Simulation summary

[r²SCAN+rVV10] SnMg2SiAs4 (space group #82): average electron effective mass = 0.24 m0